DFT results

| Compound | Space group | Functional | Remark | Energy of mixing from YAgS2 and YAgTe2 in the P-421m structure [meV/atom] |
|---|---|---|---|---|
| Y2Ag2TeS3 | No. 8 | hybrid DFT (HSE06) | doubtful: it includes the strain energy of another functional's geometry | 25.86 |